Simulation summary

HSE06 predicts that LiUAsO [P4/nmm] has a calculated band-gap energy of 0.00 eV.

r2SCAN+U gives Mn2AsPO7 [No. 8] an antiferromagnetic transition temperature of 13 K, a mean-field critical temperature of 17 K, a ΘCW of -13 K, a magnon bandwidth of 2.1 meV, a spin-wave velocity along the fastest direction of 1.0 km/s and a smallest spin wave velocity of 0.35 km/s.

r²SCAN predicts that K2SnSi6O15 [P-1] has a calculated band-gap energy of 5.17 eV.

r2SCAN+rVV10 shifted to the HSE06 gap predicts that PrIn2Cl5 [No. 62] has a long-wavelength limit of the optical refractive index n∞ of 2.11, an electronic part of the relative permittivity (εel) of 4.47, a RI at 589 nm of 2.21, a zero-frequency electronic birefringence Δn(0) of 0.034, an optical anisotropy Δn (589 nm) of 0.038 and a V-number of 15.

r²SCAN gives Ba2Mg3Zn [No. 166] a bare Drude plasma energy of 3.49 eV, an unscreened plasma energy (minimum over polarisation directions) of 3.41 eV, an energy of the lowest-lying plasmon of 9.07 eV, a plasmonic FOM (−Re ε/Im ε) at 633 nm of 0.92, a solar absorptance of an opaque sample of 33 % and a luminous transmittance of a 10 nm thick film of 40 %.

r²SCAN predicts that Hf2FeCu3Al2 [No. 156] has a maximum ρλ over the transport axes of 82.7 ×10⁻¹⁶ Ω m².

r2SCAN+rVV10 shifted to the HSE06 gap gives Ag5CdCl12 [No. 2] a long-wavelength limit of the optical refractive index n∞ of 2.38, an electronic part of the relative permittivity (εel) of 5.69, a RI at 589 nm of 2.43, a zero-frequency electronic birefringence Δn(0) of 0.808, an optical anisotropy Δn (589 nm) of 0.696 and a threshold energy for direct absorption of 1 per micrometer of 1.44 eV.

r²SCAN gives CaMg2Al [No. 63] a hyperbolic window width of 0.00 eV and a mean imaginary part of the interband dielectric function from 800 to 2500 nm of 33.